Simulation summary

According to rev-vdW-DF2 on r2SCAN+rVV10 geometries, one Xe atom on free-standing monolayer h-BN with a 13-atom hole (the three rings about one B) whose 9 rim atoms each carry one H (remark: r2SCAN+rVV10 missed its lab check on the few such cases measured; partly strain, at r2SCAN+rVV10's lattice constant) has a barrier to pass through the sheet from its physisorption well of 0.094 eV.